Calculations on 2H-tungsten disulfide (scheme: MBD-FI, parts: layers) with HSE06 without dispersion (on r2SCAN+rVV10's structures) yield an exfoliation energy (HSE06, no vdW correction) of -3.3 meV/Å².